First-principles data

## orthorhombic ZrFeP(001) surface (Pnma), outermost layer Fe, subsurface P
r2SCAN results
outward relaxation of surface Fe atoms relative to the slab center: -0.11 Å

## bixbyite In2O3, Ga(In)–N(O)
PBE0 results
(3+/2+) charge transition level above the VBM: 1.59 eV
(2+/1+) charge transition level above the VBM: 2.31 eV
(1+/0) charge transition level above the VBM: 2.33 eV
(0/1-) charge transition level above the VBM: 2.44 eV

## tetragonal PtS (P4_2/m), neutral V(S), S-rich conditions
r2SCAN results
formation enthalpy: 4.0 eV

## monoclinic Tl3Cu3Ta2S8 (C2), H(i), growth conditions giving the lowest defect formation energy
r²SCAN+rVV10 with HSE06 band edges results
formation energy at the VBM for charge state +1: 0.34 eV
formation energy at the VBM for charge state -1: 3.38 eV

## rhombohedral Y2(CN2)3(11-20) surface (R-3c), outermost layer CN2 (out of CN4), subsurface 2 N (out of CN4) and 2 C, from the bulk band edges
r2SCAN results
ionization potential: 7.3 eV

## tetragonal LaMgSi2(001) surface (I4_1/amd), outermost layer 2 Mg, subsurface Si and, on the other side, outermost layer Si, subsurface La
r2SCAN results
mean surface energy γ: 1.11 J/m^2
half the trace of the mean surface stress tensor (tensile positive): 1.7 N/m

## monoclinic Cu2CdSiTeSe3 (Cm), V(Te)
r²SCAN with HSE06 band edges results
zero-phonon energy for electron capture at a centre of charge +2: 0.85 eV
lattice relaxation energy for electron capture by the +2 charge state: 0.58 eV
⟨ħω⟩ (e⁻ capture, initial q = +2): 10 meV
S (Huang–Rhys, lower bound) for e⁻ capture at q = +2: 60.5
classical activation energy for non-radiative electron capture by a centre of charge +2: 0.03 eV

## GaN, F(i)–H(i)
HSE06 results
remark: F_i–H_i can rearrange into a lower defect
net magnetic moment of the defect with charge +1: 1 μ_B
net magnetic moment of the defect with charge 0: 0 μ_B

## rutile MgF2, V(F)
r²SCAN with HSE06 band edges results
(1+/0) charge transition level above the VBM: 6.96 eV
(1+/0) charge transition level below the CBM: 2.51 eV
(0/1-) charge transition level above the VBM: 8.29 eV
(0/1-) charge transition level below the CBM: 1.19 eV

## O1-NiO2, Gd(Ni)
r²SCAN+rVV10 with HSE06 band edges results
E_ZPL (hole capture, initial charge -1): 1.66 eV
lattice reorganization energy λ (h⁺ capture, initial q = -1): 0.14 eV
⟨ħω⟩ (h⁺ capture, initial q = -1): 25 meV
lower limit on the Huang–Rhys factor for hole capture by a center of charge -1: 5.6
classical activation energy for non-radiative capture of a hole by the defect with charge -1: 4.20 eV
Eem (radiative h⁺ capture, initial charge -1): 1.52 eV

## Sr6NiIr (C2/m)
r²SCAN+rVV10 results
N(EF) with SOC: 0.53 per eV per atom

## 21R-SiC, N(C), under growth conditions most conducive to the defect, on the 3a site at (0, 0, 0.13)
r²SCAN with HSE06 band edges results
E_form (EF at midgap): 0.08 eV

## antifluorite K2Te(110) surface, outermost layer K2Te, subsurface K2Te
r²SCAN+rVV10 results
position of filled surface states above the valence band edge: 0.42 eV
half the trace of the surface stress tensor (tensile positive): 0.0 N/m

## triclinic Sr2La2MgRuO8(010) surface (P-1), outermost layer a half-occupied layer of O, subsurface SrLa, O, O, MgRuO2, O, O, SrLa, 2 O, SrLa, O, O, MgRuO2, O, O, SrLa, 2 O and SrLa
r2SCAN results
half the trace of the surface stress tensor (tensile positive): -0.1 N/m

## tetragonal Mg2Zn3SeS4(1110) surface (I-4m2), outermost layer Mg2Zn3SeS4, subsurface Mg2Zn3SeS4, from the bulk band edges
r2SCAN results
electron affinity (EA): 3.5 eV

## trigonal BaNbSbO6 (P-31c), W(Nb)
r²SCAN with HSE06 band edges results
number of singly occupied orbitals in the +1 charge state: 0.00
number of singly occupied orbitals in the 0 charge state: 1
number of singly occupied orbitals in the -1 charge state: 0.00

## monoclinic Cu2HgSiTe3Se (Cm), V(Si), growth conditions giving the lowest defect formation energy
r²SCAN+rVV10 with HSE06 band edges results
remark: further charges may be stable
E_form (EF at midgap): 1.85 eV

## quartz (SiO2) (P3_221), F(O)–V(Si)
HSE06 results
remark: the host may rearrange around F_O(0)
pair binding energy (neutral defects, isolated defects minus complex): 5.82 eV

## cubic Y2O3 (Ia-3), F(O)–Ge(Y)
r2SCAN results
remark: some electrons of F_O–Ge_Y(-4) may be the host's own; the host may rearrange around F_O–Ge_Y(-4)
metastable (3-/4-) charge transition level above the VBM: 4.66 eV

## triclinic CeHf3O8 (P-1), Y(Ce)
DD-RSH-CAM results
(1+/0) charge transition level above the VBM: 0.92 eV
(1+/0) charge transition level below the CBM: 5.01 eV
(0/1-) charge transition level above the VBM: 1.61 eV
(0/1-) charge transition level below the CBM: 4.32 eV

## cubic FeN(110) surface (F-43m), outermost layer FeN, subsurface FeN, from the bulk band edges
r2SCAN results
ionization potential: 4.3 eV

## orthorhombic InGa2N3 (Cmc2_1), vanadium substituting for Ga
r²SCAN with HSE06 band edges results
remark: further charges may be stable
number of singly occupied orbitals in the +2 charge state: 0.00
number of singly occupied orbitals in the +1 charge state: 1
number of singly occupied orbitals in the 0 charge state: 2

## tetragonal CrMoO4F(100) surface (P4/nmm), outermost layer O, subsurface CrMoO2F
r²SCAN+U results
position of filled surface states above the valence band edge: 0.30 eV
surface LUMO depth below the bulk conduction band minimum: 0.23 eV
half the trace of the surface stress tensor (tensile positive): 0.4 N/m

## tetragonal Ni3Ge(101) surface (I4/mmm), outermost layer a half-occupied layer of Ge, subsurface Ni
r2SCAN results
surface energy per unit area: 2.1 J/m^2

## monoclinic Ga2Te3 (Cc), V(Ga), on the 4a site, fractional coordinates 0, 0.09, 0
r²SCAN+rVV10 with HSE06 band edges results
(0/1-) charge transition level above the VBM: 0.03 eV
(0/1-) charge transition level below the CBM: 1.32 eV
(1-/3-) charge transition level above the VBM: 0.93 eV
(1-/3-) charge transition level below the CBM: 0.42 eV

## full-Heusler Ni2TiSn(111) surface, outermost layer a half-occupied layer of Sn, subsurface Ni
r2SCAN results
half the trace of the surface stress tensor (tensile positive): 3.2 N/m

## orthorhombic Hf3TiN2(011) surface (Amm2), outermost layer Ti, subsurface N
r2SCAN results
workfunction: 3.2 eV

## monoclinic Li2HPO3·H2O (P2_1/c), H(i)
HSE06 results
(1+/1-) charge transition level above the VBM: 4.60 eV
(1+/1-) charge transition level below the CBM: 3.31 eV

## monoclinic K2NdP2S7(10-2) surface (P2_1/c), outermost layer K, subsurface S, from the bulk band edges
HSE06 results
remark: 4f levels left out
electron affinity (EA): 2.4 eV

## rhombohedral Ba2NdSbO6 (R-3), K(Ba), growth conditions giving the lowest defect formation energy
r²SCAN with HSE06 band edges results
formation energy at the VBM for charge state +1: 1.01 eV
formation energy at the VBM for charge state 0: 1.22 eV
formation energy at the VBM for charge state -1: 2.02 eV

## h-BN (P6_3/mmc), Fe(B)
r²SCAN+rVV10 with HSE06 band edges results
number of singly occupied orbitals in the 0 charge state: 5
number of singly occupied orbitals in the -1 charge state: 4
number of singly occupied orbitals in the -2 charge state: 3

## monoclinic SrBiO3(010) surface, outermost layer O, subsurface O and SrO, from the bulk band edges
r2SCAN results
ionization potential: 4.9 eV